DFT results

We ran PBEsol+D3(BJ) on In<sub>7</sub>P<sub>4</sub>As<sub>3</sub> (Cm) ((001)-plane biaxial strain: +2.4%, cell clamped out of plane) and found that its energy relative to the unstrained cell is 14.11 meV/atom and its mean in-plane stress, positive in tension is 3.401 GPa.